DFT results

Formula; System; Theory; Remark; Result
Cl diffusion along the Cu(111)/Si-terminated 3C-SiC(111) coincidence interface; coincidence-site match of 13:9 surface cells, θ = 13.9°, SiC strain -1.4%, -1.4%; r2SCAN; "this method missed its lab check; an idealized interface"; "Arrhenius activation energy for diffusion along [-101], including any point-defect formation term 2.62 eV; Arrhenius activation energy for diffusion along [1-21], including any point-defect formation term 2.62 eV; activation energy in the easiest direction minus the bulk value 1.18 eV; ΔQ + E_seg for the direction of lowest activation energy, with ΔQ = Qgb − Q_bulk -0.37 eV"
cubic AlAs; H–Be defect pair (H_{i}–Be_{Al}), charge 0, C3v symmetry, local vibrational mode: the highest of 5, mainly a stretch of As-H; r2SCAN; -; "KE(defect H)/KE(mode) 0.99; angle between ⟨111⟩ and the displacement of the defect H atom 0 degrees"
H abstraction from adsorbed BHOC(CF3)(CHC(CF3)(O)), giving BOC(CF3)(CHC(CF3)(O))* + H*, on Ir(100); -; rev-vdW-DF2; the saddle is mainly another motion than the bond's breaking; "B-H bond length in the transition state (breaking bond) 1.24 angstrom; TS imaginary mode frequency with a frozen slab (absolute value) 410 cm⁻¹; net charge on the adsorbate at the saddle point (Bader partitioning) -0.61 e; ZPE correction to the forward barrier -0.06 eV"
Si0.5Ge0.5(100)-(2×1), with one Cl on each dimer atom; "etch step (*Si)GeCl3 → *SiCl + GeCl2(g) (GeCl2 leaving; once the site has reacted with 2 HCl), at the Ge that starts bonded to Cl at 2.15, Cl at 2.15, Cl at 2.15 and Si at 2.43 Å, whose 2.15 Å bond breaks, whose 2.43 Å bond breaks, 1.22 nm² cell"; r2SCAN+rVV10; "includes the strain of a crowded layer; its k-points omit Γ, so the gap may be too wide; one random arrangement of the alloy"; "highest occupied orbital energy of the initial slab on the absolute vacuum scale -6.34 eV; E_LUMO (slab, before reaction, vs. vacuum) -4.75 eV"